Simulation summary

Calculations on the reaction MoHCp(CO)2* → MoHCp(CO)* + CO* on Mo(110) with RPBE//rev-vdW-DF2 yield an energy barrier for the surface reaction from the adsorbed initial state of 0.41 eV. With optB88-vdW//rev-vdW-DF2, we obtain for the reaction AlH(N(CH3)2)* → Al(N(CH3)2)* + H* on Al/Rh-terminated RhAl(110) (remark: the same calculation in rev-vdW-DF2 missed its lab check) an energy barrier for the surface reaction from the adsorbed initial state of 0.04 eV. With RPBE//rev-vdW-DF2, we obtain for the reaction Ru(CH3NC(CH3)NCH2)(Me-amd)* → Ru(Me-amd)* + CH3NC(CH3)NCH2* on Ru(10-11) (Me-amd: N,N'-dimethylacetamidinate) (remark: the barrier may be too low, as DFT didn't follow the whole path) an energy barrier for the surface reaction from the adsorbed initial state of 0.91 eV. Calculations on the reaction cyclo[CH2CH2CH2CH2CH2]* → cyclo[CH2CH2CH2CH2CH]* + H* on Al-terminated γ-TiAl(110) with RPBE//rev-vdW-DF2 (remark: the reactant is unbound in this method, so this means little) yield an energy barrier for the surface reaction from the adsorbed initial state of 1.74 eV. With RPBE//rev-vdW-DF2, we obtain for the surface reaction SiCl2SiCl3(a) → SiCl3(a) + SiCl2(a) over Si-terminated IrSi(011) (axes b < a < c) (remark: the barrier may be too low, as DFT didn't follow the whole path) an energy barrier for the surface reaction from the adsorbed initial state of 0.44 eV. Calculations on the reaction Ti(N(CH3)2)2Cl* → Ti(N(CH3)2)Cl* + N(CH3)2* on Si-terminated C49-TiSi2(021) (axes a < c < b) with rev-vdW-DF2 (remark: this method missed its lab check) yield an energy barrier for the surface reaction from the adsorbed initial state of 0.10 eV. Calculations on the fragmentation of surface-bound Mo(NH)Br into surface-bound MoBr and NH on the (001) face of beta-Mo2N terminated by molybdenum and nitrogen with optB88-vdW//rev-vdW-DF2 (remark: the same calculation in rev-vdW-DF2 missed its lab check; the surface itself rearranges; a much lower path may exist) yield an energy barrier for the surface reaction from the adsorbed initial state of 1.19 eV. Calculations on the reaction Al(CH2CHCH2)Cl2* → AlCl2* + CH2CHCH2* on Al/Co-terminated CoAl(110) with optB88-vdW//rev-vdW-DF2 (remark: the same calculation in rev-vdW-DF2 missed its lab check; the saddle has no imaginary mode on a rigid slab; the top lies below the separated reactants or products) yield an energy barrier for the surface reaction from the adsorbed initial state of -0.01 eV and an energy of the activated complex relative to the reactant in the gas phase of -2.85 eV. With optB88-vdW//rev-vdW-DF2, we obtain for the reaction Rh(CH3NC(CH3)NCH2)* → Rh* + CH3NC(CH3)NCH2* on Rh(111) (remark: the same calculation in rev-vdW-DF2 missed its lab check) an energy barrier for the surface reaction from the adsorbed initial state of 0.27 eV. Calculations on the reaction H2* → 2 H* on Al-terminated θ-CuAl2(001) precovered with 9.6 Cl per nm² (in-plane cell area 1.46 nm²) with rev-vdW-DF2 (remark: this method missed its lab check on clean surfaces' barriers; the surface itself rearranges; the layer has a lower arrangement that the search missed; the saddle has no imaginary mode on a rigid slab; may include a further rebuilding of the surface; DFT didn't follow the whole path) yield an energy barrier for the surface reaction from the adsorbed initial state of 1.05 eV and an activation barrier for the back reaction starting from separately adsorbed products of 1.46 eV. With r²SCAN+rVV10//rev-vdW-DF2, we obtain for the reaction cyclo[CH2CH2CH2CHCHCH]* → chd* + H* on Al-terminated Al3Ti(110) (chd: 1,3-cyclohexadiene) (remark: the same calculation in rev-vdW-DF2 missed its lab check) an energy barrier for the surface reaction from the adsorbed initial state of 1.31 eV. With rev-vdW-DF2, we obtain for the reaction Cu(P(CH3)3)(acac)* → Cu(acac)* + P(CH3)3* on Cu(111) (acac: acetylacetonate) (remark: this method missed its lab check) an energy barrier for the surface reaction from the adsorbed initial state of 0.37 eV and an energy of the activated complex relative to the reactant in the gas phase of -1.43 eV.